Computed values

hexagonal Mn₅Ge₃(0001) on top of rhombohedral RbErO₂(0001) by r²SCAN+rVV10 -> minimum distance across the interface d_min 1.93 angstrom, interface dipole 4.51 eV
YMnSi in Pnma by r²SCAN -> highest magnetic moment on any atom 3.65 μB, saturation magnetisation μ_0M_s 0.00 T, magnitude of the spin polarization at the Fermi level 0.00 %, energy change from FM to the most stable non-FM ordering -119 meV per magnetic atom
B2 YAg(110)/rhombohedral InGaZnO₄(112̄0) interface by r²SCAN+rVV10 with HSE06 band edges (remark: this method failed a lab check: a barrier's change between two metals on one substrate) -> Ec − EF at the interface -0.226 eV, EF − Ev at the interface 3.21 eV
X₁-La₂SiO₅(100) on top of orthorhombic Sr₃GeO(010), coincidence cell 2 by r²SCAN+rVV10 with HSE06 band edges -> band offset VBM(La₂SiO₅) − VBM(Sr₃GeO) -4.39 eV, band offset CBM(La₂SiO₅) − CBM(Sr₃GeO) 1.20 eV